Computed values

At the r2SCAN+rVV10 level, the reaction GeH4(g) → GeH3* + H* (dissociative adsorption) at the two atoms of the upper terrace's last dimer (bare Si and bare Si) on Si(001)-(2×1) with SB steps having rebonded edges and H passivation away from the reaction site (surface cell area 4.73 nm²) shows a Ge-Si distance at the transition state (a bond that the reaction forms) of 3.07 Å, a H-Si distance at the transition state (a bond that the reaction forms) of 1.61 Å, a Ge-H distance at the transition state (a bond that the reaction breaks) of 1.77 Å and a lower bound on the transition state's imaginary frequency of 186 cm-1.